SrPt3Si2 (P6/mmm), Sn substituting for Si, 1 in 12
functional: r²SCAN
a-axis lattice constant: 5.740 Å
c-axis length: 3.782 Å
mean dopant-site bond length (CN = 6): 2.704 Å
change in cell volume per atom: 2.070 %

HfTi2TaN4 (Pmm2, orthorhombic), neutral Vac_{Hf}, 32 atoms per supercell
functional: r²SCAN
mean radial shift ⟨Δr⟩ of the defect's first neighbours (negative if inward): 0.066 Å
largest atomic shift in the host crystal: 0.084 Å

Rh2Co3Ni (P3m1, trigonal), (11-20) surface, 3.9 Å slab
functional: PBEsol+SOC
surface formation energy: 2.72 J/m^2

LaPdHg (P-62m), (10-10) surface, 6.7 Å film
functional: SCAN+rVV10
remark: doubtful
DOS near E_F (about ±0.2 eV): 0.657 states/eV per atom